Calculated properties

zincite (ZnO), vacancy-vacancy pair (V$_{\mathrm{O}}$–V$_{\mathrm{Zn}}$), charge state 0 by r2SCAN meta-GGA → q$_{Bader}$(Zn) averaged over 2 atoms 3.8 Å from the defect center 1.28 e, Bader effective charge of an individual O atom at a distance of 3.8 Å from the defect center -1.27 e, q$_{Bader}$(Zn) averaged over 2 atoms 4.0 Å from the defect center 1.27 e, Bader effective charge of an individual O atom at a distance of 4.1 Å from the defect center -1.27 e
InGaZnO4 (space group P2/m), Al on Ga's site next to a vacancy of In, Ga and Zn ordered in rows, charge -3, on the In site with 6 O at 2.15 to 2.21 Å by r2SCAN meta-GGA → Bader effective charge of an individual Zn atom at a distance of 4.2 Å from the defect center 1.32 e, Bader effective charge of an individual In atom at a distance of 4.3 Å from the defect center 1.94 e, Bader effective charge of an individual Ga atom at a distance of 4.7 Å from the defect center 1.92 e, Bader effective charge of an individual Zn atom at a distance of 4.8 Å from the defect center 1.33 e